Calculated properties

crystal & symmetry & system & functional & remark & result \\
\hline
interstitial O near the interface of GeO2 on Ge(001) & - & 1.2 Å into the Ge from interface 1, bonded to 2 Ge at charge 0, bonded to 2 Ge at charge -2 & HSE06 hybrid DFT & one site in one model; one charge is only metastable; its rebonding leaves an atom further out short of a bond; not converged with the cell's size; its depth differs with its charge; this method missed its lab check; includes rebonding & mass-weighted atomic displacement on charge capture or emission, ΔQ (0/-2) 20.1 amu^½ Å \\
monoclinic hafnium oxide & No. 14 & complex formed by Lu at the Hf position and In at the Hf position, total magnetization (μB): 1 for q = -1, 0 for q = -2, metastable minimum for q = -2 & HISS & one charge is never the lowest (negative U); the pair isn't bound at some charges & mass-weighted structural difference ΔQ = (Σ m_i ΔR_i²)^½ between charge states -1 and -2 3.49 amu^½ Å; largest single-atom relaxation between charge states -1 and -2 0.18 Å \\
In-on-Hf substitutional defect near the amorphous HfO2/amorphous InGa3Zn2O8 heterointerface & - & distance to interface 1 = 5.7 Å, in a-HfO2, O coordination number 7 & HSE06 hybrid DFT & one site in one model; involves a charge at which the stack's own anions bond to each other; this method missed its lab check; includes rebonding & mass-weighted atomic displacement on charge capture or emission, ΔQ (+1/-1) 13.5 amu^½ Å \\
an O vacancy near the interface of Al2O3 on Ge(001) & - & 6.0 Å into the amorphous Al2O3 from interface 2, the lower (001) face of Ge against Al2O3, at a site bonded to 3 Al & HSE06 hybrid DFT & one site in one model; one charge is only metastable; not converged with the cell's size; this method missed its lab check; includes rebonding & mass-weighted atomic displacement on charge capture or emission, ΔQ (+1/0) 14.5 amu^½ Å \\
baddeleyite (zirconia) & - & C at an interstitial site, total magnetization (μB): 1 for q = +3, 0 for q = +2, metastable minimum for q = +2 & DD-r2SCAN & one charge is never the lowest (negative U) & mass-weighted structural difference ΔQ = (Σ m_i ΔR_i²)^½ between charge states +3 and +2 2.56 amu^½ Å; largest single-atom relaxation between charge states +3 and +2 0.31 Å \\
α-Al2O3 & R-3c & Ta on Al's site, net spin 3 μB at charge -1 and 2 μB at charge -2 & HSE06 hybrid DFT & - & mass-weighted structural difference ΔQ = (Σ m_i ΔR_i²)^½ between charge states -1 and -2 6.45 amu^½ Å; largest single-atom relaxation between charge states -1 and -2 1.10 Å \\
rock-salt magnesium oxide & - & Tc at the Mg position, spin state with total moment 2 μB for defect charge +1 and 1 μB for defect charge 0 & DD-r2SCAN & - & mass-weighted structural difference ΔQ = (Σ m_i ΔR_i²)^½ between charge states +1 and 0 1.09 amu^½ Å; largest single-atom relaxation between charge states +1 and 0 0.11 Å \\
3C-gallium phosphide & - & Ag at the Ga position, spin state with total moment 3 μB for defect charge +1 and 2 μB for defect charge 0 & r2SCAN meta-GGA & the spin is unsure; one charge would lose its carrier to a band & mass-weighted structural difference ΔQ = (Σ m_i ΔR_i²)^½ between charge states +1 and 0 1.78 amu^½ Å; largest single-atom relaxation between charge states +1 and 0 0.07 Å \\
3C-silicon carbide & No. 216 & Co at the Si position, spin state with total moment 4 μB for defect charge -1 and 3 μB for defect charge -2 & r2SCAN meta-GGA & the spin is unsure & mass-weighted structural difference ΔQ = (Σ m_i ΔR_i²)^½ between charge states -1 and -2 0.42 amu^½ Å; largest single-atom relaxation between charge states -1 and -2 0.02 Å \\
wurtzite aluminum nitride & No. 186 & complex formed by H at an interstitial site and Ti at the Al position, total magnetization (μB): 1 for q = +1, 0 for q = 0, metastable minimum for q = +1 & DD-r2SCAN & one charge is never the lowest (negative U) & mass-weighted structural difference ΔQ = (Σ m_i ΔR_i²)^½ between charge states +1 and 0 1.32 amu^½ Å; largest single-atom relaxation between charge states +1 and 0 0.26 Å \\
C & Fd-3m & As on C's site next to interstitial H, net spin 0 μB at charge +2 and 1 μB at charge +1 & DD-r2SCAN & the pair isn't bound at some charges & mass-weighted structural difference ΔQ = (Σ m_i ΔR_i²)^½ between charge states +2 and +1 1.33 amu^½ Å; largest single-atom relaxation between charge states +2 and +1 0.54 Å \\
zincite (zinc oxide) & - & complex formed by a vacant O site and In at the Zn position, total magnetization (μB): 0 for q = +3, 1 for q = +2, metastable minimum for q = +3 & HSE06 hybrid DFT & one charge is never the lowest (negative U); the pair isn't bound at some charges & mass-weighted structural difference ΔQ = (Σ m_i ΔR_i²)^½ between charge states +3 and +2 8.04 amu^½ Å; largest single-atom relaxation between charge states +3 and +2 0.67 Å \\
zinc-blende gallium arsenide & - & complex formed by H at an interstitial site and Ga on the As site, spin state with total moment 1 μB for defect charge 0 and 0 μB for defect charge -1 & HSE06 hybrid DFT & - & mass-weighted structural difference ΔQ = (Σ m_i ΔR_i²)^½ between charge states 0 and -1 2.40 amu^½ Å; largest single-atom relaxation between charge states 0 and -1 0.12 Å \\
bixbyite indium oxide & - & complex formed by H at an interstitial site and Zn at the In position, 6-fold O-coordinated In site, mean distance 2.19 Å, total magnetic moment 1 μB for q = +1 and 0 μB for q = 0, metastable configuration for q = +1 & r2SCAN meta-GGA & - & mass-weighted structural difference ΔQ = (Σ m_i ΔR_i²)^½ between charge states +1 and 0 1.20 amu^½ Å; largest single-atom relaxation between charge states +1 and 0 0.08 Å \\
hexagonal La2O3 & P-3m1 & Sn on La's site, net spin 1 μB at charge -2 and 0 μB at charge -3 & r2SCAN meta-GGA & one charge is never the lowest (negative U); the same atoms are lower as another defect & mass-weighted structural difference ΔQ = (Σ m_i ΔR_i²)^½ between charge states -2 and -3 4.08 amu^½ Å; largest single-atom relaxation between charge states -2 and -3 0.25 Å \\
alpha-germanium & - & complex formed by a monovacancy and a monovacancy, spin state with total moment 1 μB for defect charge -1 and 2 μB for defect charge -2 & DD-r2SCAN & the spin is unsure; a lower electronic state was found; less sure for a partly filled level; depends on the cell's size & mass-weighted structural difference ΔQ = (Σ m_i ΔR_i²)^½ between charge states -1 and -2 1.15 amu^½ Å; largest single-atom relaxation between charge states -1 and -2 0.04 Å \\
anatase titanium dioxide & No. 141 & Ni at the Ti position, spin state with total moment 2 μB for defect charge +2 and 1 μB for defect charge +1 & HISS & the same atoms are lower as another defect & mass-weighted structural difference ΔQ = (Σ m_i ΔR_i²)^½ between charge states +2 and +1 2.50 amu^½ Å; largest single-atom relaxation between charge states +2 and +1 0.26 Å \\
tetragonal rutile tin dioxide & - & Ca at the Sn position, spin state with total moment 2 μB for defect charge 0 and 1 μB for defect charge -1 & HSE06 hybrid DFT & - & mass-weighted structural difference ΔQ = (Σ m_i ΔR_i²)^½ between charge states 0 and -1 3.12 amu^½ Å; largest single-atom relaxation between charge states 0 and -1 0.16 Å \\
zinc-blende InP & F-43m & Mo on In's site, net spin 2 μB at charge +1 and 1 μB at charge 0 & r2SCAN meta-GGA & - & mass-weighted structural difference ΔQ = (Σ m_i ΔR_i²)^½ between charge states +1 and 0 1.33 amu^½ Å; largest single-atom relaxation between charge states +1 and 0 0.04 Å \\
HfZrO4 (HZO) & No. 7 & Sb at the Hf position, total magnetization (μB): 0 for q = -3, 1 for q = -4, metastable minimum for q = -4 & HISS & one charge is never the lowest (negative U); the same atoms are lower as another defect & mass-weighted structural difference ΔQ = (Σ m_i ΔR_i²)^½ between charge states -3 and -4 4.22 amu^½ Å; largest single-atom relaxation between charge states -3 and -4 0.27 Å \\
hafnon (hafnium silicate) & - & B at the Si position, spin state with total moment 1 μB for defect charge 0 and 0 μB for defect charge -1 & HISS & - & mass-weighted structural difference ΔQ = (Σ m_i ΔR_i²)^½ between charge states 0 and -1 3.99 amu^½ Å; largest single-atom relaxation between charge states 0 and -1 0.45 Å \\
α-quartz SiO2 & P3221 & interstitial B, net spin 0 μB at charge +1 and 1 μB at charge 0, in a metastable form at charge +1 & HSE06 hybrid DFT & one charge is never the lowest (negative U) & mass-weighted structural difference ΔQ = (Σ m_i ΔR_i²)^½ between charge states +1 and 0 4.22 amu^½ Å; largest single-atom relaxation between charge states +1 and 0 0.51 Å \\
near-interface H interstitial in SiO2/Si(001) & - & depth of 0.4 Å in amorphous SiO2 from interface 1, 1 O neighbor(s) in charge state +1, 1 Si neighbor(s) in charge state -1 & HSE06 hybrid DFT & one site in one model; this method missed its lab check; includes rebonding & mass-weighted atomic displacement on charge capture or emission, ΔQ (+1/-1) 7.5 amu^½ Å \\
interstitial H near the interfaces of the ZrO2/SiO2 stack on Si(001) & - & depth 0.7 Å in the amorphous SiO2, from interface 2 (the first interface between SiO2 and ZrO2), 1 O neighbours in charge state +1, 1 Zr in charge state -1 & HSE06 hybrid DFT & one site in one model; its depth differs with its charge; this method missed its lab check; includes rebonding & mass-weighted atomic displacement on charge capture or emission, ΔQ (+1/-1) 9.0 amu^½ Å \\